formula  case  functional  remark  core-level Hf 4f7/2 binding energy (from the vacuum level of the adsorbate-free surface, calibrated to one measured line) [eV]
bare m-HfO₂(-111) surface  surface Hf atom (bonded to 6 O, and to 2 F of the adsorbate; 1.3 Å below the adsorbate-free surface's top heavy atom) beside the adsorbed product of the step MoF6 → MoF5* + F*, coverage 0.76 per nm²  r2SCAN ΔSCF on r2SCAN+rVV10 geometries  its lab check passed, but had no case like this; its calibration, in a metal, may not carry over; the product may have lower forms; less sure for a transition metal in a compound  21.85
OH-terminated α-quartz SiO₂(0001) with 9.7 OH nm⁻² as geminal silanols  Hf atom (bonded to 4 I, and to O of the surface) of intact adsorbed HfI4, coverage 0.70 per nm²  HSE06 ΔSCF on r2SCAN+rVV10 geometries  its lab check passed, but had no case like this; its calibration, in a metal, may not carry over; less sure for a transition metal in a compound  22.66